Calculations on monoclinic PdPtBi$_6$ (C2/m) with r2SCAN+rVV10 yield an average Bader volume per Pd atom of 21.3 Å³, an average Bader volume per Pt atom of 24.8 Å³ and an average Bader volume per Bi atom of 31.7 Å³.
With r2SCAN+rVV10, we obtain for KZnTiSe3 (potassium zinc titanium selenide) (P2_1/m, #11) a μ_0M_s of 0.079 T and a spin polarisation at the Fermi level of 100 %.